r2SCAN+rVV10 on rescaled rev-vdW-DF2 geometries gives a layer of H atoms adsorbed on the Pd(111) surface (H coverage of 15.1 atoms/nm²) (remark: the same calculation in rev-vdW-DF2 missed its lab check on pure metals) a mean adsorption energy per H atom relative to gaseous ½ H2, negative if exothermic of -0.61 eV. r2SCAN+rVV10 on rescaled rev-vdW-DF2 geometries gives a layer of atomic H on the ferromagnetic Ni(111) surface (H coverage of 10.5 atoms/nm²) (remark: the same calculation in rev-vdW-DF2 missed its lab check on pure metals) a mean adsorption energy per H atom relative to gaseous ½ H2, negative if exothermic of -0.61 eV.